According to PBEsol, trigonal Sn2C3Si3 (#156) has a density of electronic states g(E) within roughly 0.2 eV on either side of the Fermi level of 0.207 states/eV per atom.